{"compound": "Cu5AgAu6", "space_group": "Immm", "method": "r²SCAN", "D(E_F) with spin-orbit interaction [per eV per atom]": 0.30}
{"compound": "RhIr2", "space_group": "P-3m1", "method": "r²SCAN", "D(E_F) with spin-orbit interaction [per eV per atom]": 0.95, "atomization energy per atom with SOC [eV per atom]": 6.04}
{"compound": "La5Sb2NSe", "space_group": "P4/mmm", "method": "r2SCAN+rVV10", "D(E_F) with spin-orbit interaction [per eV per atom]": 0.75}
{"compound": "BaPdSnBi", "space_group": "Cmcm", "method": "r2SCAN+rVV10", "D(E_F) with spin-orbit interaction [per eV per atom]": 0.37}
{"compound": "Sc4Pd5Pt", "space_group": "C2/m", "method": "r²SCAN", "D(E_F) with spin-orbit interaction [per eV per atom]": 0.52}
{"compound": "NbIr", "space_group": "Pmma", "method": "r²SCAN", "D(E_F) with spin-orbit interaction [per eV per atom]": 0.80, "atomization energy per atom with SOC [eV per atom]": 6.95}
{"compound": "LaCu2Sn2", "space_group": "P21/m", "method": "r²SCAN", "D(E_F) with spin-orbit interaction [per eV per atom]": 0.36}
{"compound": "SrAu3Ga2", "space_group": "C2/m", "method": "r²SCAN", "D(E_F) with spin-orbit interaction [per eV per atom]": 0.35}
{"compound": "SrMg5Au2", "space_group": "Immm", "method": "r²SCAN", "D(E_F) with spin-orbit interaction [per eV per atom]": 0.47}
{"compound": "LaPt4Zn", "space_group": "F-43m", "method": "r²SCAN", "D(E_F) with spin-orbit interaction [per eV per atom]": 0.39, "atomization energy per atom with SOC [eV per atom]": 5.12}
{"compound": "LiSr2Pt4Si3", "space_group": "P-4m2", "method": "r²SCAN", "D(E_F) with spin-orbit interaction [per eV per atom]": 0.52}
{"compound": "rhodium ditelluride (RhTe2)", "space_group": "C2/m", "method": "r²SCAN", "D(E_F) with spin-orbit interaction [per eV per atom]": 0.21}
{"compound": "ScIrZn2", "space_group": "I4/mmm", "method": "r²SCAN", "D(E_F) with spin-orbit interaction [per eV per atom]": 0.31, "atomization energy per atom with SOC [eV per atom]": 3.92}
{"compound": "RuIrCuSi", "space_group": "F-43m", "method": "r²SCAN", "D(E_F) with spin-orbit interaction [per eV per atom]": 1.03, "atomization energy per atom with SOC [eV per atom]": 5.56}
{"compound": "ScPtCu", "space_group": "Cmcm", "method": "r²SCAN", "D(E_F) with spin-orbit interaction [per eV per atom]": 0.42, "atomization energy per atom with SOC [eV per atom]": 5.08}
{"compound": "YbPt2B", "space_group": "P6222", "method": "r²SCAN", "D(E_F) with spin-orbit interaction [per eV per atom]": 1.48}
{"compound": "Ti2NiIr2AgAl2", "space_group": "P-4m2", "method": "r²SCAN", "D(E_F) with spin-orbit interaction [per eV per atom]": 0.53}
{"compound": "YVSb3", "space_group": "Pbcm", "method": "r²SCAN", "D(E_F) with spin-orbit interaction [per eV per atom]": 0.36}
{"compound": "ZrRuIr2", "space_group": "P4/mmm", "method": "r²SCAN", "D(E_F) with spin-orbit interaction [per eV per atom]": 0.99, "atomization energy per atom with SOC [eV per atom]": 6.72}
{"compound": "Sc3Ir2Sn3", "space_group": "P-62m", "method": "r²SCAN", "D(E_F) with spin-orbit interaction [per eV per atom]": 0.32}
{"compound": "SrIr4Ga2Ge4", "space_group": "I-42m", "method": "r²SCAN", "D(E_F) with spin-orbit interaction [per eV per atom]": 0.016}
{"compound": "Hf4TiZn3", "space_group": "P4/mmm", "method": "r²SCAN", "D(E_F) with spin-orbit interaction [per eV per atom]": 0.64, "atomization energy per atom with SOC [eV per atom]": 4.32}
{"compound": "TiCo4Pt", "space_group": "F-43m", "method": "r²SCAN", "D(E_F) with spin-orbit interaction [per eV per atom]": 1.09, "atomization energy per atom with SOC [eV per atom]": 5.00}
{"compound": "PdAu4", "space_group": "C2/m", "method": "r²SCAN", "D(E_F) with spin-orbit interaction [per eV per atom]": 0.29}
{"compound": "FeRuRhSn", "space_group": "F-43m", "method": "r²SCAN", "D(E_F) with spin-orbit interaction [per eV per atom]": 0.50}
{"compound": "KPu2Br8", "space_group": "P-1", "method": "r2SCAN+rVV10", "D(E_F) with spin-orbit interaction [per eV per atom]": 0.76}
{"compound": "BaCa2Pt", "space_group": "Cmcm", "method": "r²SCAN", "D(E_F) with spin-orbit interaction [per eV per atom]": 0.53}
{"compound": "Ba2PtAu3In4", "space_group": "P-4m2", "method": "r²SCAN", "D(E_F) with spin-orbit interaction [per eV per atom]": 0.51}
{"compound": "MgPt9Sn2", "space_group": "P4/mmm", "method": "r²SCAN", "D(E_F) with spin-orbit interaction [per eV per atom]": 0.49}
{"compound": "Ta3Nb4In", "space_group": "P4/mmm", "method": "r²SCAN", "D(E_F) with spin-orbit interaction [per eV per atom]": 1.04}
{"compound": "ordered Mg0.5Zn0.5Au3", "space_group": "P4/mmm", "method": "r²SCAN", "D(E_F) with spin-orbit interaction [per eV per atom]": 0.31}
{"compound": "Sc3Pt2Zn", "space_group": "P-3m1", "method": "r²SCAN", "D(E_F) with spin-orbit interaction [per eV per atom]": 0.51, "atomization energy per atom with SOC [eV per atom]": 4.99}